We ran B3LYP-D4/C-PCM on the second intermediate in the aqueous cleavage of the Si-O bond of Si(OH)2F-OSi(OH)3 (a cluster model of SiO2) by water (6 further explicit waters, in pure water, associative path; at this point: adduct) and found that its Si-O distance (bond to the leaving group) is 1.708 Å.